K2GeP2 (Ibam) was studied in HSE06, where its calculated least direct gap equals 2.16 eV. AlVO4 (P-1) was studied in r2SCAN+U, of the electrons alone, at long wavelengths, where its birefringence equals 0.025 and its refractive index equals 1.901. Cd2SnGeP4 (I-4) was studied in Boltzmann equation in r2SCAN, where its share of the lattice thermal conductivity that is tunnelling between modes at 300 K by the Boltzmann equation in r2SCAN equals 0.38 %, its ratio of the best direction's lattice thermal conductivity to the worst's at 300 K by the Boltzmann equation in r2SCAN equals 1.08, its lattice thermal conductivity in its worst direction at 300 K by the Boltzmann equation in r2SCAN equals 12.96 W/(m K), its mean width of the phonons, as a share of their frequency, at 300 K by the Boltzmann equation in r2SCAN equals 0.57 % and its mean lattice thermal conductivity in r2SCAN at 300 K equals 13.6 W/(m K). alpha-Cu(IO3)2 was studied in HSE06, on the structure from r2SCAN+U, of the electrons alone, at long wavelengths, where its refractive index in HSE06 equals 1.974 and its birefringence in HSE06 equals 0.197. In experiments on it, the refractive index is 1.88 (α, single crystal, at 589 nm, least principal value).